Simulation summary

Crystal & System & Theory & Remark & Bader charge of Mo (ground state) [e] & Bader charge of Mo (with the core hole, counting its charge) [e] \\
\hline
bare Mo(110) & surface Mo atom (bonded to H and 10 Mo, and to S of the adsorbate; 0.1 Å above the adsorbate-free surface's top heavy atom) beside reacted BuSH (split into C4H9S (on Mo) and H (on Mo)), coverage 0.89 per nm² & r²SCAN on r²SCAN+rVV10 geometries & other products may be lower & 0.34 & -0.12 \\